Calculated properties

CrMnFeGe (F-43m)
functional: r²SCAN
C_abs/V of a small sphere in water (400–700 nm): 7.5 μm²/μm³
C_abs/V of a small sphere in water (700–1350 nm): 3.9 μm²/μm³

Ti2Ta4Nb (P-1, triclinic)
functional: r²SCAN
C_abs/V of a small sphere in water (400–700 nm): 17 μm²/μm³
C_abs/V of a small sphere in water (700–1350 nm): 4.0 μm²/μm³

Y2Ni3Al9 (Cmcm, orthorhombic)
functional: r²SCAN
C_abs/V of a small sphere in water (400–700 nm): 9.4 μm²/μm³
C_abs/V of a small sphere in water (700–1350 nm): 3.2 μm²/μm³

NiRhCu4 (P4/mmm)
functional: r²SCAN
C_abs/V of a small sphere in water (400–700 nm): 17 μm²/μm³
C_abs/V of a small sphere in water (700–1350 nm): 3.8 μm²/μm³